DFT-r2SCAN run on HfZrO4 (space group Pc), F on O's site next to La on Hf's site, polar orthorhombic phase, Hf and Zr in alternate (001) planes, charge -2, on the O site with 2 Zr at 2.04 to 2.16 Å and 1 Hf at 2.13 Å finished: Zr Bader charge (one atom, 4.4 Å from the defect center) = 2.64 e, Hf Bader charge (one atom, 5.3 Å from the defect center) = 2.37 e, Zr Bader charge (one atom, 5.6 Å from the defect center) = 2.55 e
r2SCAN on r2SCAN+rVV10 geometries run on hydroxylated (-111) surface of monoclinic ZrO2 with 4.5 bridging OH groups per nm², surface Zr atom (bonded to 6 O, and to O of the adsorbate; 1.5 Å below the adsorbate-free surface's top heavy atom) beside intact adsorbed BuPO3H2, coverage 0.75 per nm² (remark: at best metastable, as a reacted form is lower) finished: Q_Bader of Zr (ground state) = 2.69 e, Q_Bader of Zr (final state, incl. core-hole charge) = 2.76 e